First-principles data

CCSD(T)//ωB97X-D3(BJ) run on gaseous CrO2Et2, name: diethyldioxochromium (remark: not checked against measurements) finished: EA_adiab = 2.34 eV